Within r2SCAN meta-GGA, the 151Eu Mössbauer parameters of Eu3Po(SO4)4 (Pm, #6) is found to have a site-averaged isomer shift δIS (rel. to EuF3) of -10.3 mm/s. Within r2SCAN meta-GGA, Sr2CeN2Cl2 (I4/mmm) is found to have an effective mass of electrons of 24.00 mₑ.